PBEsol run on zinc-blende AlP [F-43m], Zn on Al's site, charge -1 finished: Zn–P distance to the 4 nearest P neighbors = 2.36 Å, stretching force constant between zinc and each of its 4 nearest phosphorus atoms = 4.6 eV/Å²